Relaxed structures from a DFT study of interstitial N at the Si core of the 90° Shockley partial in SiC (F-43m)

They can include metastable forms and reference structures, such as a clean host or a free molecule. Learned potentials proposed many of the starting structures, and made any amorphous part.

The defect in the dipole's cell (C288NSi288, charge -1), relaxed in r2SCAN:
577
Lattice="15.0888 -15.1411 0.0158 16.9147 15.1411 -0.0209 0 0 12.3218" pbc="T T T"
Si 17.464 -12.29 0.011
C 8.443 -7.88 0.016
C 13.824 -7.883 0.006
C 19.138 -7.87 0.005
Si 15.609 -7.255 0.006
Si 20.907 -7.256 0.006
Si 10.241 -7.235 0.006
C 15.646 -5.364 0.005
C 20.928 -5.38 0.007
Si 22.7 -4.787 0.023
Si 6.604 -4.687 0.011
Si 12.086 -4.709 0.003
Si 17.432 -4.735 0.003
C 22.754 -2.9 0.023
C 27.845 -2.918 0.005
C 6.534 -2.804 0.005
C 12.188 -2.817 0.002
C 17.539 -2.845 0
Si 2.874 -2.196 0.005
Si 14.025 -2.197 0.002
C 2.592 -0.313 0.003
C 14.28 -0.313 0.004
Si 10.824 0.436 0.032
C 16.272 2.21 -0.002
C 27.268 2.158 0.003
C 5.884 2.261 -0.003
C 11.019 2.29 -0.004
Si 18.074 2.842 -0.006
Si 29.045 2.829 -0.009
Si 12.785 2.872 0.002
C 12.851 4.746 0.005
C 18.151 4.732 0
C 23.549 4.683 0.027
Si 25.352 5.334 0.003
Si 9.347 5.377 -0.005
Si 14.617 5.366 0.002
Si 19.948 5.355 0.003
C 9.342 7.237 0.001
C 14.631 7.247 0.005
C 19.966 7.252 0
Si 11.104 7.847 0.021
Si 16.397 7.883 -0.001
Si 21.756 7.89 0.004
C 11.082 9.712 0.047
C 16.361 9.77 -0.006
C 21.732 9.788 -0.007
Si 12.827 10.353 0.005
Si 18.127 10.407 -0.01
Si 6.155 0.371 0.064
Si 23.544 2.758 0.063
Si 24.524 -2.324 0.169
N 9.185 -0.024 0.303
C 25.057 -0.5 0.604
C 26.591 -0.494 1.313
C 13.053 -12.936 1.543
Si 14.817 -12.298 1.546
C 14.739 -10.407 1.547
C 20.032 -10.369 1.535
Si 16.509 -9.774 1.547
C 11.131 -7.886 1.547
C 16.493 -7.886 1.545
C 21.776 -7.881 1.541
Si 12.93 -7.252 1.547
Si 18.263 -7.253 1.546
C 12.967 -5.351 1.546
C 18.293 -5.369 1.544
C 7.547 -5.302 1.548
Si 20.067 -4.753 1.546
Si 9.358 -4.654 1.523
Si 14.771 -4.729 1.545
C 20.151 -2.868 1.539
C 3.816 -2.827 1.55
C 14.879 -2.838 1.544
C 9.391 -2.734 1.472
Si 16.694 -2.205 1.537
Si 11.295 -2.139 1.519
C 22.173 -0.381 1.488
C 11.656 -0.265 1.548
C 16.936 -0.319 1.522
Si 3.455 0.324 1.535
Si 13.447 0.335 1.543
Si 18.759 0.311 1.496
Si 30.175 0.31 1.506
C 3.261 2.222 1.529
C 13.63 2.221 1.541
C 18.959 2.199 1.526
Si 26.27 2.729 1.55
Si 15.412 2.846 1.538
Si 20.793 2.805 1.532
Si 4.992 2.894 1.523
C 15.49 4.734 1.542
C 20.845 4.709 1.541
C 26.244 4.667 1.537
C 10.223 4.782 1.544
Si 6.699 5.399 1.518
Si 11.984 5.373 1.548
Si 17.27 5.366 1.539
C 17.288 7.256 1.54
C 22.666 7.251 1.548
Si 13.746 7.869 1.547
Si 19.069 7.889 1.538
C 13.713 9.747 1.548
C 19.037 9.781 1.533
Si 15.462 10.393 1.534
Si 20.819 10.429 1.531
C 15.37 12.279 1.521
Si 17.11 12.929 1.518
C 16.886 14.82 1.51
Si 11.133 -9.802 1.551
Si 23.547 -7.295 1.552
Si 7.544 -7.227 1.558
C 23.543 -5.445 1.559
Si 25.292 -4.839 1.625
Si 21.925 -2.272 1.553
Si 26.966 -2.33 1.553
Si 5.601 -2.136 1.554
C 5.229 -0.281 1.559
C 8.443 2.37 1.567
Si 10.189 2.918 1.553
Si 22.653 5.331 1.566
C 11.989 7.24 1.558
C 25.264 -2.995 1.714
Si 8.287 0.507 1.736
C 24.384 2.108 1.655
Si 23.921 0.233 1.867
C 29.277 -0.336 3.007
Si 21.341 0.269 3.017
Si 27.403 0.265 2.961
C 15.715 -12.928 3.085
Si 17.47 -12.293 3.086
C 12.052 -10.423 3.087
C 17.396 -10.405 3.086
Si 13.836 -9.783 3.085
Si 19.153 -9.765 3.083
C 8.443 -7.884 3.095
C 13.825 -7.888 3.084
C 19.133 -7.889 3.085
Si 15.609 -7.257 3.084
Si 20.896 -7.273 3.084
Si 10.238 -7.229 3.085
C 15.647 -5.367 3.082
C 20.904 -5.414 3.086
C 10.258 -5.306 3.077
Si 22.67 -4.846 3.092
Si 12.077 -4.697 3.082
Si 17.432 -4.735 3.082
Si 6.653 -4.628 3.091
C 22.677 -3.019 3.089
C 27.849 -2.903 3.1
C 12.158 -2.798 3.083
C 17.536 -2.848 3.077
C 6.642 -2.662 3.09
Si 2.867 -2.198 3.08
Si 14.015 -2.191 3.082
Si 19.325 -2.223 3.076
Si 8.599 -2.085 3.057
C 2.611 -0.311 3.077
C 14.278 -0.308 3.087
C 19.547 -0.335 3.053
Si 0.823 0.319 3.066
Si 16.092 0.322 3.072
Si 10.878 0.364 3.127
Si 6.124 0.477 3.07
C 11.024 2.249 3.091
C 16.281 2.211 3.073
C 21.658 2.157 3.094
C 27.244 2.163 3.062
C 5.839 2.343 3.067
Si 18.083 2.84 3.07
Si 29.034 2.818 3.057
Si 12.79 2.857 3.087
Si 7.57 2.996 3.074
C 12.849 4.739 3.088
C 18.157 4.734 3.076
C 23.546 4.682 3.127
C 7.574 4.84 3.072
Si 25.353 5.33 3.085
Si 9.345 5.402 3.08
Si 14.618 5.363 3.084
Si 19.955 5.359 3.08
C 14.63 7.245 3.086
C 9.341 7.257 3.085
C 19.976 7.264 3.078
Si 11.109 7.848 3.103
Si 16.396 7.882 3.08
Si 21.772 7.908 3.083
C 11.092 9.701 3.129
C 16.359 9.769 3.075
C 21.762 9.829 3.073
Si 12.828 10.358 3.093
Si 18.124 10.406 3.07
C 18.023 12.293 3.06
Si 14.466 12.916 3.053
C 9.171 -0.278 3.167
Si 23.533 2.759 3.184
Si 24.358 -2.348 3.266
C 23.845 -0.513 3.73
C 22.305 -0.501 4.403
Si 8.153 0.535 4.417
C 26.734 -0.38 4.546
C 13.038 -12.939 4.619
Si 14.811 -12.302 4.623
C 14.735 -10.411 4.626
C 20.031 -10.368 4.633
Si 11.152 -9.782 4.628
Si 16.506 -9.777 4.625
C 11.143 -7.876 4.623
C 16.49 -7.888 4.625
C 21.774 -7.866 4.632
Si 18.26 -7.255 4.623
Si 23.547 -7.281 4.641
Si 7.545 -7.228 4.635
Si 12.937 -7.248 4.622
C 12.973 -5.351 4.617
C 18.288 -5.375 4.623
C 23.545 -5.425 4.646
C 7.55 -5.3 4.631
Si 20.061 -4.765 4.624
Si 9.369 -4.664 4.632
Si 14.775 -4.729 4.62
C 20.136 -2.891 4.62
C 3.808 -2.829 4.618
C 14.885 -2.839 4.616
C 9.409 -2.748 4.64
Si 21.907 -2.328 4.61
Si 26.961 -2.272 4.63
Si 16.696 -2.204 4.616
Si 5.58 -2.133 4.616
Si 11.307 -2.147 4.649
C 5.21 -0.273 4.621
C 16.935 -0.317 4.611
Si 3.451 0.331 4.613
Si 13.46 0.334 4.649
Si 18.739 0.316 4.597
Si 30.154 0.308 4.567
C 3.258 2.226 4.615
C 13.649 2.222 4.624
C 18.948 2.205 4.614
C 8.445 2.364 4.606
Si 15.427 2.847 4.618
Si 20.774 2.82 4.619
Si 26.34 2.808 4.635
Si 4.988 2.893 4.612
Si 10.2 2.92 4.622
C 15.497 4.736 4.622
C 20.839 4.721 4.625
C 26.28 4.711 4.62
C 10.22 4.784 4.618
Si 22.648 5.343 4.647
Si 6.692 5.417 4.612
Si 11.987 5.376 4.63
Si 17.276 5.366 4.619
C 11.99 7.242 4.641
C 17.291 7.256 4.619
C 22.665 7.259 4.628
Si 13.749 7.869 4.627
Si 19.071 7.889 4.618
C 13.717 9.743 4.627
C 19.038 9.781 4.611
Si 15.464 10.397 4.614
Si 20.817 10.427 4.61
C 15.369 12.286 4.599
Si 17.111 12.932 4.597
C 16.883 14.823 4.577
Si 25.302 -4.825 4.684
C 25.279 -2.973 4.739
C 11.649 -0.271 4.694
C 24.558 2.142 4.74
Si 24.989 0.26 4.952
C 7.796 -0.292 6.049
Si 21.513 0.261 6.046
Si 8.322 -2.142 6.111
C 19.634 -0.336 6.099
C 29.362 -0.339 6.123
Si 27.569 0.264 6.08
C 21.69 2.159 6.136
Si 7.585 2.954 6.133
C 7.574 4.808 6.147
C 18.032 12.3 6.142
Si 14.473 12.908 6.141
C 15.709 -12.928 6.164
Si 17.461 -12.289 6.164
C 12.056 -10.417 6.169
C 17.395 -10.399 6.166
Si 13.84 -9.78 6.168
Si 19.148 -9.744 6.162
C 8.444 -7.882 6.176
C 13.826 -7.884 6.165
C 19.137 -7.868 6.165
Si 15.61 -7.255 6.165
Si 10.245 -7.243 6.165
Si 20.904 -7.247 6.169
C 15.647 -5.364 6.163
C 20.926 -5.375 6.17
C 10.278 -5.337 6.154
Si 22.7 -4.785 6.185
Si 6.602 -4.69 6.169
Si 12.094 -4.717 6.16
Si 17.433 -4.734 6.163
C 22.753 -2.898 6.185
C 27.846 -2.915 6.167
C 6.524 -2.803 6.162
C 12.205 -2.828 6.157
C 17.54 -2.844 6.158
Si 2.879 -2.193 6.163
Si 14.04 -2.197 6.16
Si 19.337 -2.22 6.151
C 2.624 -0.307 6.167
C 14.321 -0.315 6.163
Si 0.818 0.32 6.15
Si 16.104 0.323 6.151
Si 6.033 0.36 6.162
C 16.285 2.213 6.159
C 27.269 2.158 6.164
C 5.874 2.26 6.15
C 11.086 2.354 6.162
Si 18.082 2.844 6.155
Si 23.544 2.758 6.224
Si 29.047 2.829 6.152
Si 12.834 2.901 6.163
C 18.156 4.735 6.161
C 23.549 4.683 6.188
C 12.873 4.769 6.168
Si 25.353 5.333 6.164
Si 9.343 5.394 6.155
Si 14.632 5.38 6.164
Si 19.951 5.357 6.164
C 9.34 7.249 6.163
C 14.639 7.258 6.167
C 19.968 7.254 6.162
Si 11.105 7.854 6.182
Si 16.402 7.89 6.16
Si 21.757 7.891 6.166
C 11.083 9.718 6.209
C 16.365 9.776 6.155
C 21.731 9.79 6.154
Si 12.829 10.356 6.166
Si 18.13 10.412 6.151
Si 24.524 -2.323 6.33
Si 10.932 0.503 6.268
C 25.056 -0.499 6.765
Si 8.84 0.51 7.315
C 26.59 -0.493 7.474
C 9.419 -2.746 7.612
C 22.171 -0.38 7.649
C 8.456 2.323 7.644
C 13.055 -12.936 7.705
Si 14.819 -12.298 7.708
C 14.74 -10.407 7.708
C 20.027 -10.36 7.693
Si 11.134 -9.805 7.711
Si 16.51 -9.774 7.708
C 11.134 -7.892 7.707
C 16.492 -7.886 7.706
C 21.773 -7.873 7.706
Si 12.933 -7.256 7.707
Si 18.263 -7.252 7.707
Si 23.545 -7.291 7.716
Si 7.547 -7.228 7.718
C 12.972 -5.357 7.705
C 18.293 -5.368 7.705
C 23.542 -5.442 7.722
C 7.553 -5.298 7.705
Si 20.066 -4.751 7.709
Si 9.373 -4.666 7.67
Si 14.775 -4.731 7.705
C 20.149 -2.866 7.701
C 3.823 -2.815 7.712
C 14.887 -2.839 7.705
Si 21.924 -2.271 7.714
Si 26.966 -2.329 7.714
Si 11.345 -2.153 7.678
Si 16.7 -2.204 7.698
Si 5.608 -2.14 7.721
C 5.293 -0.258 7.745
C 11.774 -0.298 7.726
C 16.948 -0.318 7.686
Si 3.468 0.34 7.709
Si 13.513 0.327 7.709
Si 18.765 0.312 7.659
Si 30.18 0.311 7.668
C 3.254 2.229 7.688
C 13.656 2.221 7.703
C 18.963 2.201 7.689
Si 26.27 2.728 7.711
Si 20.795 2.806 7.694
Si 4.974 2.91 7.674
Si 10.205 2.949 7.691
Si 15.429 2.85 7.702
C 15.498 4.738 7.704
C 20.847 4.711 7.703
C 26.245 4.666 7.698
C 10.222 4.8 7.704
Si 22.655 5.332 7.727
Si 6.692 5.412 7.68
Si 11.99 5.382 7.707
Si 17.276 5.369 7.701
C 11.99 7.246 7.718
C 17.292 7.26 7.701
C 22.668 7.253 7.709
Si 13.749 7.874 7.708
Si 19.072 7.893 7.7
C 13.715 9.751 7.709
C 19.041 9.787 7.695
Si 15.465 10.397 7.696
Si 20.823 10.433 7.694
C 15.373 12.282 7.682
Si 17.114 12.932 7.68
C 16.896 14.823 7.672
Si 25.292 -4.837 7.787
C 24.384 2.108 7.816
C 25.264 -2.994 7.875
Si 23.92 0.233 8.028
C 9.147 -0.285 8.988
Si 27.403 0.265 9.121
C 15.718 -12.927 9.249
C 12.052 -10.423 9.249
C 17.397 -10.404 9.249
Si 13.837 -9.783 9.248
Si 19.152 -9.762 9.248
C 13.825 -7.888 9.247
C 19.132 -7.887 9.247
Si 15.609 -7.257 9.247
Si 20.895 -7.273 9.249
Si 10.24 -7.234 9.243
C 15.647 -5.367 9.245
C 20.903 -5.414 9.25
C 10.263 -5.313 9.229
Si 12.085 -4.707 9.243
Si 17.432 -4.735 9.245
C 12.177 -2.812 9.245
C 17.537 -2.847 9.242
C 6.654 -2.665 9.244
Si 2.874 -2.195 9.247
Si 14.029 -2.193 9.245
Si 19.326 -2.222 9.239
Si 8.619 -2.103 9.182
C 2.634 -0.304 9.249
C 19.548 -0.334 9.219
C 29.277 -0.336 9.165
Si 0.831 0.322 9.231
Si 10.893 0.345 9.228
Si 16.109 0.322 9.243
Si 21.341 0.27 9.18
C 11.021 2.237 9.221
C 16.286 2.212 9.241
C 27.244 2.163 9.223
C 5.807 2.367 9.223
Si 18.086 2.841 9.235
Si 29.035 2.819 9.219
Si 12.79 2.853 9.237
Si 7.567 2.956 9.185
C 12.848 4.735 9.245
C 18.159 4.736 9.239
C 7.577 4.809 9.211
Si 25.353 5.33 9.246
Si 9.341 5.397 9.24
Si 14.618 5.362 9.243
Si 19.957 5.36 9.243
C 14.63 7.244 9.246
C 9.338 7.253 9.247
C 19.978 7.265 9.24
Si 16.397 7.883 9.241
Si 21.773 7.909 9.244
C 16.361 9.771 9.236
C 21.765 9.831 9.234
Si 18.127 10.409 9.233
C 18.028 12.297 9.222
Si 14.466 12.916 9.214
Si 17.471 -12.29 9.254
C 8.444 -7.884 9.256
Si 22.669 -4.846 9.255
Si 6.658 -4.63 9.251
C 22.676 -3.019 9.25
C 27.848 -2.903 9.261
C 14.309 -0.31 9.264
Si 5.991 0.51 9.317
C 21.659 2.158 9.257
Si 23.533 2.759 9.345
C 23.546 4.682 9.288
Si 11.107 7.845 9.265
C 11.091 9.699 9.291
Si 12.827 10.357 9.255
Si 24.357 -2.348 9.428
C 23.845 -0.513 9.891
Si 8.086 0.524 10.217
C 22.306 -0.502 10.565
C 26.734 -0.381 10.706
Si 30.151 0.308 10.725
C 8.425 2.308 10.709
C 16.877 14.822 10.734
C 13.038 -12.939 10.78
Si 14.811 -12.302 10.786
C 14.735 -10.41 10.788
C 20.033 -10.364 10.798
Si 11.151 -9.78 10.79
Si 16.507 -9.777 10.789
C 11.141 -7.873 10.786
C 16.489 -7.889 10.787
C 21.779 -7.882 10.79
Si 18.26 -7.256 10.787
Si 23.548 -7.287 10.804
Si 7.545 -7.227 10.796
Si 12.936 -7.247 10.786
C 12.972 -5.351 10.784
C 18.288 -5.376 10.786
C 23.545 -5.43 10.808
C 7.554 -5.299 10.791
Si 20.06 -4.766 10.786
Si 25.301 -4.828 10.845
Si 9.374 -4.666 10.78
Si 14.775 -4.729 10.785
C 20.136 -2.892 10.782
C 3.817 -2.824 10.78
C 9.433 -2.755 10.767
C 14.885 -2.84 10.785
Si 21.907 -2.328 10.772
Si 26.96 -2.273 10.791
Si 11.308 -2.162 10.797
Si 16.697 -2.205 10.782
Si 5.597 -2.132 10.788
C 5.227 -0.265 10.846
C 11.608 -0.28 10.817
C 16.937 -0.319 10.783
Si 3.455 0.332 10.812
Si 13.441 0.333 10.795
Si 18.74 0.315 10.765
C 3.262 2.227 10.785
C 13.628 2.218 10.784
C 18.948 2.205 10.778
Si 15.414 2.844 10.78
Si 20.774 2.82 10.781
Si 26.34 2.808 10.796
Si 4.987 2.905 10.791
Si 10.177 2.886 10.758
C 15.49 4.732 10.782
C 20.839 4.72 10.787
C 26.28 4.712 10.781
C 10.212 4.759 10.772
Si 22.648 5.343 10.808
Si 6.703 5.394 10.77
Si 11.977 5.362 10.787
Si 17.272 5.364 10.78
C 11.985 7.231 10.8
C 17.289 7.255 10.78
C 22.665 7.259 10.789
Si 13.745 7.863 10.788
Si 19.071 7.888 10.78
C 13.715 9.739 10.788
C 19.039 9.782 10.772
Si 15.462 10.394 10.775
Si 20.821 10.429 10.773
C 15.368 12.284 10.76
Si 17.109 12.931 10.758
C 25.278 -2.975 10.9
C 24.558 2.142 10.901
Si 24.989 0.259 11.113
C 7.948 -0.338 11.824
Si 8.353 -2.14 12.23
Si 21.513 0.26 12.209
Si 27.568 0.263 12.24
C 15.709 -12.928 12.326
C 12.055 -10.415 12.331
C 17.396 -10.399 12.329
Si 13.839 -9.779 12.33
Si 19.151 -9.746 12.329
C 10.269 -5.324 12.32
Si 19.336 -2.221 12.314
C 19.635 -0.338 12.263
C 29.359 -0.34 12.282
Si 0.805 0.318 12.309
Si 16.082 0.321 12.315
C 21.69 2.158 12.298
Si 7.603 2.907 12.304
C 7.588 4.777 12.303
C 18.027 12.294 12.301
Si 14.471 12.906 12.301
